DFT results

GGA-PBEsol predicts that monoclinic Zn$_2$CdRbCsO$_4$ in #8 (remark: doubtful: the cell and its end members may not have kept one structure) has a mixing energy relative to Rb$_2$CdZn$_2$O$_4$ and Cs$_2$CdZn$_2$O$_4$ in the C2/m structure of 3.531 meV per atom.

MACE-MPA-0 (machine-learned potential) predicts that orthorhombic PtCoGeSi in #26 has a bulk modulus of 175 GPa.

r²SCAN gives GeSiCSn in Cc (at 10 GPa) (remark: without LO-TO splitting) a highest optical phonon frequency at Γ of 819 1/cm.

BLYP gives monoclinic Zn$_2$SnCdTe$_4$ in #12 (ε$_{biax}$ = +2% in the (010) plane) a computed E$_{gap}$ of 0.00 eV.

SCAN0 gives Y2Se3 in C2/m (-3% biaxial strain in the (001) plane) a computed lowest direct bandgap of 3.556 eV.

GGA-PBEsol gives tetragonal In$_4$CsCl$_5$ in #87 a wavenumber of the lowest-lying optical phonon at the Brillouin zone centre (negative if imaginary) of -43.70 1/cm, an orientationally averaged electronic relative permittivity ε$_r$,∞ of 4.701 and an orientationally averaged refractive index in the long-wavelength limit of 2.168.

rev-vdW-DF2 gives rhombohedral boron monoselenide in #166 (ε$_{biax}$ = -1% in the (0001) plane) a strain-induced change in total energy of 2.868 meV per atom and a mean in-plane stress (negative in compression) of -2.824 GPa.

GGA-PBEsol predicts that tetragonal AgCs$_5$Cl$_4$ in #139 (-1.6% uniaxial deformation along [001]) (remark: without LO-TO splitting) has a highest optical phonon frequency at Γ of 143 1/cm.

MACE-MPA-0 (machine-learned potential) gives YNi4Si in Cmmm a formation energy of -0.60 eV atom⁻¹.

HSE12s gives tetragonal Al$_2$RhRu in #123 a computed E$_{gap}$ of 0.00 eV.

GGA-PBEsol gives orthorhombic TaHf$_3$CN$_3$ in #71 a computed E$_{gap}$ of 0.00 eV.

HSE gives SrAu2O4 in I41/a a computed E$_{gap}$ of 3.23 eV.